First-principles data

Crystal & Space group & Method & Mean Bader charge on hafnium atoms [e] & Mean Bader charge on zinc atoms [e] & Mean Bader charge on indium atoms [e] \\
\hline
In$_2$ZnHf$_3$ & No. 123 & r²SCAN & 0.86 & -1.01 & -0.79 \\